Calculated properties

Task: estimate the B3LYP-D4/C-PCM with no outer waters result for aqueous [Ni(OH)2(H2O)4]⁺ (octahedral, doublet).
Answer: minimum Ni–OH bond distance 1.827 Å, maximum Ni–OH bond distance 1.833 Å, distance from Ni to the nearest coordinated water oxygen 1.996 Å and maximum Ni–O(water) bond length 2.148 Å